First-principles data

Formula; Space group; Case; Method; E_vac − E_F [eV]
Sc4 Zr1(110) surface; I4/m; 10.1 Å thick; PBEsol; 3.04
Cu2 Si2 Sr1(100) surface; I4/mmm; 4.1 Å thick; HSE06; 3.41